[r2SCAN] BeO (P42/mnm), +2% uniaxial strain along [110], other dimensions held: lowest optical phonon frequency at Γ (imaginary shown as negative) = 194.5 cm^-1
[PET-MAD-S 1.6 (machine-learned potential)] Rb2Ag2SeTe (P-6m2), -1% biaxial strain in the (10-10) plane: lowest optical phonon frequency at Γ (imaginary shown as negative) = 40.32 cm^-1
[MACE-MPA-0 (machine-learned potential)] CdZnIn4O8 (R3m), +0.8% equibiaxial strain in (0001): lowest optical phonon frequency at Γ (imaginary shown as negative) = 74.18 cm^-1
[HSE06] Y2C3N6 (C2/m), -4.5% biaxial (001) strain at constant perpendicular cell length: lowest optical phonon frequency at Γ (imaginary shown as negative) = 118.5 cm^-1
[PBEsol+D3] SiSSe (Ima2), +2% equibiaxial strain in (010) (remark: doubtful: it relaxed to a cell whose proportions differ from the given one's by over 8%): lowest optical phonon frequency at Γ (imaginary shown as negative) = 69.25 cm^-1
[HSE06] AgCd2AlTe4 (I-42m), +3% equibiaxial strain in (001): lowest optical phonon frequency at Γ (imaginary shown as negative) = 35.77 cm^-1
[MACE-MPA-0 (machine-learned potential)] YAgOSe (R-3m): lowest optical phonon frequency at Γ (imaginary shown as negative) = 67.63 cm^-1
[PBEsol] Co2RhNi3Mg6 (Immm), +2% biaxial (001) strain at constant perpendicular cell length: lowest optical phonon frequency at Γ (imaginary shown as negative) = 63.27 cm^-1
[r2SCAN] SrCu2O2 (I4_1/amd), ε_[001] = +2%, uniaxial: lowest optical phonon frequency at Γ (imaginary shown as negative) = 49.89 cm^-1, average lattice thermal conductivity at 300 K = 3.301 W/(m K), κL (⊥ c, 300 K) = 3.267 W/(m K), c-axis phonon thermal conductivity κph at T = 300 K = 3.369 W/(m K), orientation-averaged phonon thermal conductivity at 300 K for isotopically pure material = 3.318 W/(m K)
[HSE06] TiSnO4 (I4_1/amd), lattice parameters set to HfSnO4 values: lowest optical phonon frequency at Γ (imaginary shown as negative) = -139.0 cm^-1
[HSE06] Cs2KCuF6 (Fm-3m), -0.8% equibiaxial strain in (111): lowest optical phonon frequency at Γ (imaginary shown as negative) = 63.64 cm^-1
[rVV10] PtPdSe4 (P2_1/c), +1.5% equibiaxial strain in (001): lowest optical phonon frequency at Γ (imaginary shown as negative) = 20.43 cm^-1
[LDA] ZnMoO4 (I4_1/a) (remark: doubtful: it relaxed to a cell whose proportions differ from the given one's by over 8%): lowest optical phonon frequency at Γ (imaginary shown as negative) = -31.61 cm^-1
[SG4] tetragonal scheelite BiVO4 (I41/a): lowest optical phonon frequency at Γ (imaginary shown as negative) = 71.78 cm^-1
[HSE06] LaY2NC2 (P-3m1): lowest optical phonon frequency at Γ (imaginary shown as negative) = 100.2 cm^-1
[r2SCAN+rVV10] W2TiMoS8 (Pmm2): lowest optical phonon frequency at Γ (imaginary shown as negative) = 26.07 cm^-1
[PET-OMAD-S (machine-learned potential)] CaAg2S2 (I41/amd): lowest optical phonon frequency at Γ (imaginary shown as negative) = -26.74 cm^-1
[r2SCAN] MgZn3S2Te2 (C2): lowest optical phonon frequency at Γ (imaginary shown as negative) = 69.34 cm^-1
[rigid-ion Morse (force field)] Sr4SnGeO8 (C2/m): lowest optical phonon frequency at Γ (imaginary shown as negative) = 97.33 cm^-1
[PBEsol] CaLa2TiO6 (C2/m): lowest optical phonon frequency at Γ (imaginary shown as negative) = 33.07 cm^-1
[MEAM (force field)] Pt2Mo-type VNi2, uniaxial [001] strain of +3%, laterally clamped (remark: doubtful: it relaxed to a cell whose proportions differ from the given one's by over 8%): lowest optical phonon frequency at Γ (imaginary shown as negative) = 200.8 cm^-1
[HISS] MgTi2Rh (P4mm), pressure: 6 GPa: lowest optical phonon frequency at Γ (imaginary shown as negative) = 175.5 cm^-1
[HSE06] Cu2HgSiSe4 (I-42m), -1.5% equibiaxial strain in (001): lowest optical phonon frequency at Γ (imaginary shown as negative) = 38.28 cm^-1
[HSE06] Ba2TaSnO6 (P4/mmm): lowest optical phonon frequency at Γ (imaginary shown as negative) = 71.33 cm^-1